Simulation summary

ScCu4In3O8 (C2/m) (under biaxial strain of -0.8% in the (001) plane) was studied in GGA-PBE, where its electron effective mass equals 0.53 m_e. MgMnS2 (P-4m2) was studied in GGA-PBE, where its electron effective mass equals 1.71 m_e. Within PBE+D3(BJ), NaLaSn2O6 (Pmm2) is found to have an electron effective mass of 0.24 m_e. MgZnAl4O8 (F-43m) was studied in LDA, where its electron effective mass equals 0.37 m_e. Within r2SCAN+rVV10, YSc2AlN4 (Cm) (under biaxial strain of +0.75% in the (100) plane) is found to have an electron effective mass of 0.31 m_e. GeO2 (Pccn) was studied in GGA-PBEsol, where its electron effective mass equals 0.40 m_e. Within GLLB-SC, HfTiGe2O8 (Pm) (+0.8% uniaxial strain along [010]) (remark: doubtful) is found to have an electron effective mass of 7.12 m_e. Within revPBE, Pb2GeS2Se (P3m1) is found to have an electron effective mass of 0.22 m_e. Experiment gives unstrained TiO2 (anatase, I41/amd) an electron mass of 1 m_e (single crystal). TiO2 (P3_121) (in the unit cell of SnO2) was studied in GGA-PBE, where its electron effective mass equals 1.57 m_e. Experiment gives GaN (P63mc) an electron mass of 0.2 m_e. Within r2SCAN+D3(BJ)-ATM, wurtzite GaN is found to have an electron effective mass of 0.19 m_e. Sr2HfTiO6 (Amm2) (shear strain of +4.5% between the [001] and [100] directions) was studied in WC, where its electron effective mass equals 1.72 m_e. BaSrOS (R3m) was studied in GGA-PBE, where its electron effective mass equals 0.48 m_e. Within r2SCAN+D3(BJ), ordered Sr0.5Ca0.5O (Pnma) is found to have an electron effective mass of 0.61 m_e. CrO3 (Ama2) (under biaxial strain of -1.2% in the (001) plane) was studied in PBE+D3(BJ) (remark: doubtful: the k-points may have missed a band edge, or a crossing of bands), where its electron effective mass equals 6.79 m_e. Within GGA-PBEsol, InGa2AlO6 (R3) is found to have an electron effective mass of 0.24 m_e. TiSiO4 (Cmmm) (in the unit cell of SnSiO4) was studied in GGA-PBEsol, where its electron effective mass equals 0.80 m_e. HgZn2Te3 (P6_3mc) was studied in PBE+D3(BJ), where its electron effective mass equals 0.04 m_e. Within GGA-PBE, HfZrO4 (P-4m2) (+1% uniaxial strain along [100]) is found to have an electron effective mass of 0.86 m_e. Within r2SCAN+D3(BJ), Ge2CO2 (I-4m2) is found to have an electron effective mass of 0.29 m_e. Within AM05, ordered Cs0.5Rb0.5I (P4/mmm) is found to have an electron effective mass of 0.31 m_e. MgAgAs-type TiPtGe (under biaxial strain of +0.8% in the (001) plane) was studied in WC (remark: doubtful), where its electron effective mass equals 0.53 m_e. Within GGA-PBEsol, Li3NbTe3S (R3m) is found to have an electron effective mass of 1.36 m_e. Ge3TiO8 (P2/m) (on the lattice of Ge3HfO8) was studied in GGA-PBEsol, where its electron effective mass equals 0.31 m_e. Ga5AlN6 (P31m) (+2% uniaxial strain along [11-20]) was studied in GGA-PBE, where its electron effective mass equals 0.18 m_e.